First-principles data

1. monoclinic TaLaBa₂O₆ (C2/m, no. 12), O vacancy (V_O), site 8j at 0.04 0.27 0.31, in the growth that favours it most: r2SCAN with HSE06 band edges (remark: further charges may be stable) defect formation energy with E_F halfway between the VBM and CBM -1.60 eV
2. orthorhombic AuYSrSe₃ (Pnma, no. 62), Se vacancy (V_Se), site 4c at 0.24 0.25 0.34, in the growth that favours it most: r2SCAN+rVV10 with HSE06 band edges (remark: further charges may be stable) defect formation energy with E_F halfway between the VBM and CBM 1.32 eV
3. kesterite Ag2ZnGeS4 (I-4), Ge on Zn's site, in the growth that favours it most: r2SCAN with HSE06 band edges (remark: further charges may be stable) defect formation energy with E_F halfway between the VBM and CBM 0.93 eV
4. tetragonal Ba₂GeSb₄S₁₀ (P4₂/mbc, no. 135), Ge-on-Sb antisite defect (Ge_Sb), site 8h at 0.13 0.41 0, in the growth that favours it most: r2SCAN+rVV10 with HSE06 band edges defect formation energy with E_F halfway between the VBM and CBM 0.40 eV
5. orthorhombic Zn₄CdTe₄Se (Imm2, no. 44), N dopant on a Se site (N_Se), in the growth that favours it most: r2SCAN+rVV10 with HSE06 band edges defect formation energy with E_F halfway between the VBM and CBM 1.64 eV
6. trigonal GaScCu₂O₄ (P3̄m1, no. 164), Ga-on-Sc antisite defect (Ga_Sc), in the growth that favours it most: r2SCAN with HSE06 band edges defect formation energy with E_F halfway between the VBM and CBM -0.10 eV
7. MgGeO3 (Pbca), F on O's site, site 8c at 0.03 0.69 0.49, in the growth that favours it most: r2SCAN with HSE06 band edges defect formation energy with E_F halfway between the VBM and CBM 0.13 eV
8. hexagonal GaS (P6̄m2, no. 187), interstitial H atom (Hᵢ), in the growth that favours it most: r2SCAN+rVV10 with HSE06 band edges defect formation energy with E_F halfway between the VBM and CBM 2.01 eV
9. hexagonal ZrS₂ (P6₃mc, no. 186), Hf dopant on a Zr site (Hf_Zr), in the growth that favours it most: r2SCAN+rVV10 with HSE06 band edges defect formation energy with E_F halfway between the VBM and CBM 0.00 eV
10. alpha-As₂Te₃, Ni dopant on an As site (Ni_As), site 4i at 0.29 0 0.86, in the growth that favours it most: r2SCAN+rVV10 with HSE06 band edges defect formation energy with E_F halfway between the VBM and CBM 0.81 eV
11. hexagonal MoWTe₂Se₂ (P6̄m2, no. 187), Nb dopant on a Mo site (Nb_Mo), in the growth that favours it most: r2SCAN+rVV10 with HSE06 band edges defect formation energy with E_F halfway between the VBM and CBM 0.35 eV
12. SrCa2BiN (P4/mmm), N vacancy, in the growth that favours it most: r2SCAN+rVV10 with HSE06 band edges (remark: further charges may be stable) defect formation energy with E_F halfway between the VBM and CBM -0.11 eV
13. rhombohedral K₂SnN₆H₁₂ (R3̄, no. 148), N vacancy (V_N), in equilibrium with the phases into which the crystal would decompose: r2SCAN with HSE06 band edges (remark: further charges may be stable) defect formation energy with E_F halfway between the VBM and CBM 0.59 eV
14. orthorhombic Ag₂SiO₃ (P2₁2₁2₁, no. 19), F dopant on an O site (F_O), site 4a at 0.1 0.94 0.96, in equilibrium with the phases into which the crystal would decompose: r2SCAN with HSE06 band edges (remark: further charges may be stable) defect formation energy with E_F halfway between the VBM and CBM 0.98 eV
15. monoclinic Ge₂SiAs₃ (C2/m, no. 12), Ge vacancy (V_Ge), site 4i at 0.26 0 0.7, in the growth that favours it most: r2SCAN+rVV10 with HSE06 band edges (remark: further charges may be stable) defect formation energy with E_F halfway between the VBM and CBM 1.42 eV
16. beta-K₂CO₃ (C2/c, no. 15), interstitial Cu atom (Cuᵢ), in the growth that favours it most: r2SCAN with HSE06 band edges defect formation energy with E_F halfway between the VBM and CBM 3.28 eV
17. La2YRhO6 (P21/c), O vacancy, site 4e at 0.15 0.04 0.26, in the growth that favours it most: r2SCAN with HSE06 band edges (remark: further charges may be stable) defect formation energy with E_F halfway between the VBM and CBM 2.76 eV
18. monoclinic Ag₂SO₃ (P2₁/c, no. 14), F dopant on an O site (F_O), site 4e at 0.35 0.22 0.78, in the growth that favours it most: r2SCAN with HSE06 band edges defect formation energy with E_F halfway between the VBM and CBM 1.20 eV
19. tetragonal CdCuAgSiTe₄ (I4̄, no. 82), Cd vacancy (V_Cd), in the growth that favours it most: r2SCAN+rVV10 with HSE06 band edges (remark: further charges may be stable) defect formation energy with E_F halfway between the VBM and CBM 0.38 eV
20. monoclinic Cu₂SiS₃, S vacancy (V_S), site 4a at 0.37 0.42 0.12, in the growth that favours it most: r2SCAN with HSE06 band edges (remark: further charges may be stable) defect formation energy with E_F halfway between the VBM and CBM 1.43 eV
21. orthorhombic BiMgSr₂Sb (Cmc2₁, no. 36), O dopant on a Sb site (O_Sb), in the growth that favours it most: r2SCAN+rVV10 with HSE06 band edges defect formation energy with E_F halfway between the VBM and CBM 2.73 eV
22. K3ErSi3O8(OH)2 (Pnma), Zr on Er's site, in the growth that favours it most: r2SCAN with HSE06 band edges (remark: further charges may be stable) defect formation energy with E_F halfway between the VBM and CBM 0.26 eV
23. kesterite SnMgCu₂Se₄, Cr dopant on a Sn site (Cr_Sn), in the growth that favours it most: r2SCAN with HSE06 band edges (remark: further charges may be stable) defect formation energy with E_F halfway between the VBM and CBM 1.03 eV
24. orthorhombic ZnBa₂Sb₂ (Ibam, no. 72), Al dopant on a Zn site (Al_Zn), in the growth that favours it most: r2SCAN+rVV10 with HSE06 band edges defect formation energy with E_F halfway between the VBM and CBM 0.14 eV